Within GGA-PBEsol, vanadium substituting for Nb in Fe9Nb2Hf (R-3m) (1 in 6) (remark: doubtful) is found to have an average DOS within approximately ±0.4 eV of the Fermi level of 1.222 states/eV per atom, a spin polarisation of the electronic states near the Fermi level of -10.48 %, a cell spin magnetic moment of 28.16 μB and a highest spin magnetic moment among all atomic sites of 1.554 μB.

BiAuSr (F-43m) was studied in BLYP, where its average DOS within approximately ±0.4 eV of the Fermi level equals 0.200 states/eV per atom.

AlTi4AsN2 (P-6m2) was studied in r²SCAN, where its average DOS within approximately ±0.4 eV of the Fermi level equals 0.423 states/eV per atom.

Within r²SCAN, Zr2TaNbN4 (P3m1) is found to have an average DOS within approximately ±0.4 eV of the Fermi level of 0.282 states/eV per atom.

V_Ta× in Mo2W3Ta2 (C2/m) (28-atom cell) was studied in HISS, where its average DOS within approximately ±0.4 eV of the Fermi level equals 0.435 states/eV per atom.

Within r²SCAN+rVV10, Hf3Ba3As5P (Cm) is found to have an average DOS within approximately ±0.4 eV of the Fermi level of 0.153 states/eV per atom and an enthalpy of mixing ΔH_mix from the R-3m end members BaHfAs2 and BaHfP2 of 1.357 meV atom⁻¹.

Within LDA, vanadium substituting for Ti in Ti4As3 (I-43d) (1 in 16) is found to have an average DOS within approximately ±0.4 eV of the Fermi level of 0.839 states/eV per atom.

Ir3Sc4 (R-3m) was studied in SG4, where its average DOS within approximately ±0.4 eV of the Fermi level equals 0.509 states/eV per atom.